Computed values

Y3RhAu2In3 [P-62m] / DFT-r2SCAN / reflectance (450 nm) 44 % / reflectance (550 nm) 51 % / reflectance (633 nm) 53 % / reflectance (650 nm) 51 %
PbIrBr6 [C2/m] / r2SCAN+rVV10 / reflectance (450 nm) 19 % / reflectance (550 nm) 17 % / reflectance (633 nm) 15 % / reflectance (650 nm) 15 %